| Formula | Symmetry | Case | Theory | Remark | Result | measured |
|---|---|---|---|---|---|---|
| Sr$_{2}$RhPd$_{3}$In$_{4}$ | C222, #21 | Hg substitutional on In (site 2 of 3), 1 in every 12 substituted | DFT (r2SCAN) | - | DOS within ~0.4 eV of E$_{F}$ 0.484 states/eV per atom | - |
| Pt$_{2}$GeSn (001) | Pmmn, #59 | 13.7 Å slab | BLYP | doubtful | workfunction 4.13 eV | - |
| Ti$_{4}$CSb$_{2}$ | - | film, in (001) orientation,, with a thickness of about 14 Å, orientation given in the ordered crystal's own axes | DFT-PBEsol | - | lattice parameter along the a axis 4.106 Å; nearest-neighbor distance averaged over all atoms 2.281 Å; z$_{max}$ − z$_{min}$ of the atomic positions 11.38 Å | - |
| Ag$_{5}$Ga$_{4}$ | I4/mmm, #139 | - | MS1 | - | DOS within ~0.2 eV of E$_{F}$ 0.295 states/eV per atom | - |
| 2H-ScCuO2 | P63/mmc | Sr substituting for Sc, 1 in 8 | DFT-PBEsol | - | total magnetization of the cell 0.998 Bohr magnetons; maximum local spin moment 0.104 Bohr magnetons | - |
| HfZrSe$_{2}$Te$_{2}$ | P3m1, #156 | In substitutional on Zr (site 1 of 2), 1 in every 6 substituted | HSE06+D3(BJ) | - | ΔE$_{sub}$ 3.37 eV | - |
| K2H4CdCr2O10 | P-1 | Cs substituting for K, 25% Cs | hybrid DFT (HSE06) | - | theoretical width of the largest electronic gap close to E$_{F}$ 4.339 eV; theoretical gap between the highest occupied and lowest unoccupied levels 4.339 eV | - |
| Mg$_{3}$TiRh$_{4}$ (10$\bar{1}$0) | R$\bar{3}$m, #166 | 6.3 Å slab | hybrid DFT (HSE06) | - | theoretical band-gap energy 0.00 eV | - |
| β-Co (111) | - | 18.0 Å slab | PET-OMat-S (machine-learned potential) | - | surface formation energy 2.06 J m-2 | Co (Fm-3m): mean surface energy = 2.282 J/m² (high temperature, near melting point) |
| YbH2O2Cl | P21/m | S substituting for Cl, 1 in 4 | DFT (r2SCAN) | doubtful | DOS within ~0.4 eV of E$_{F}$ 2.247 states/eV per atom | - |
| Y$_{3}$Sc$_{2}$AlN$_{6}$ (010) | C2/m, #12 | 4.9 Å slab | r2SCAN+rVV10 | - | workfunction 2.77 eV | - |
| Ag2In2S3Te | C2 | - | DFT-PBEsol | - | formation energy from the elements -0.37 eV per atom | - |
| ThRh$_{2}$B$_{2}$C (100) | I4/mmm, #139 | 5.8 Å slab | r2SCAN+SOC | - | workfunction 4.12 eV | - |
| Ta$_{4}$SnC$_{2}$As (11$\bar{2}$0) | P$\bar{6}$m2, #187 | 4.9 Å slab | DFT (r2SCAN) | - | DOS within ~0.2 eV of E$_{F}$ 0.515 states/eV per atom | - |
| Sc$_{3}$Ru$_{3}$BP$_{2}$ | P$\bar{6}$2m, #189 | - | SevenNet-0 (machine-learned potential) | without LO-TO splitting | ω$_{max}$(Γ) 429 cm⁻¹ | - |
| Zr2PbO2 | I4/mmm | - | DFT-PBEsol | - | DOS within ~0.4 eV of E$_{F}$ 0.461 states/eV per atom; G$_{H}$ 44.84 GPa; VRH-averaged elastic modulus E 120.9 GPa; elastic stiffness coefficient c$_{11}$ 181.9 GPa; elastic stiffness coefficient c$_{12}$ 158.0 GPa; elastic stiffness coefficient c$_{13}$ 78.76 GPa | - |